According to EAM (force field), Pt3Ag2Cu7 (#115) has an average volume per atom of 13.0 Å^3/atom.
According to HSE, MnGeS2 (#12) (-0.5% biaxial strain in the (001) plane) has a maximum spin magnetic moment on a single atom of 4.451 μB.
At the GGA-PBEsol level, InNbO4 (#65) (+1.2% biaxial strain in the (010) plane) shows an a-axis lattice constant of 6.844 Å, a cell length b of 6.932 Å, a lattice constant c of 3.173 Å, a ρ_calc of 5.995 g/cm3, a mean distance to the closest neighbouring atom of 2.017 Å and a distance from indium to the closest atom in its first coordination shell of 2.152 Å.
According to PBEsol0, Sc5InN6 (P2/m) has a calculated smallest valence-to-conduction band gap at the same k-point of 2.211 eV.